* V3MnFe2C (Fd-3m, No. 227): PBEsol net moment 0.0 μB/atom
* Mn5Cu3 (P4/mmm): r2SCAN (remark: the magnetic order is undecided) net moment 0.5 μB/atom
* BiMoO3 (P1, No. 1): r²SCAN+rVV10 (remark: the magnetic order is undecided) net moment 0.0 μB/atom
* MnRh (Pm-3m, No. 221): r²SCAN+rVV10 (remark: the magnetic order is undecided) net moment 2.1 μB/atom
* Cs2MnInF6 (P4_2/mmc, No. 131): r2SCAN net moment 0.0 μB/atom
* Ga2SiTe5 (C2/m, No. 12): r²SCAN+rVV10 net moment 0.0 μB/atom
* Ti6CuGa (P-4m2, No. 115): r2SCAN (remark: the magnetic order is undecided) net moment 0.0 μB/atom
* Cs2CuGaI6 (Imm2, No. 44): r²SCAN+rVV10 net moment 0.0 μB/atom
* NiFeVO4 (Imma, No. 74): r²SCAN+U (remark: the magnetic order is undecided) net moment 0.7 μB/atom; vs lab value: NiFeVO4 (spinel, Fd-3m): saturation moment per atom 0.1 μB (0 K)
* AgMoPO4F2 (P-1, No. 2): r²SCAN+rVV10 (remark: the magnetic order is undecided) net moment 0.1 μB/atom
* Ir4Si3 (Ia-3d, No. 230): r2SCAN net moment 0.0 μB/atom
* ScCoPdIn (P4/nmm, No. 129): r²SCAN+rVV10 (remark: the magnetic order is undecided) net moment 0.0 μB/atom
* Na2MgSc2Te5 (P3m1, No. 156): r²SCAN+rVV10 net moment 0.0 μB/atom
* V2MoO5 (Cc, No. 9): r²SCAN+U (remark: the magnetic order is undecided) net moment 0.2 μB/atom
* In4WO5 (P-1, No. 2): r2SCAN net moment 0.0 μB/atom
* KCuNiF6 (F-43m, No. 216): HSE06 net moment 0.0 μB/atom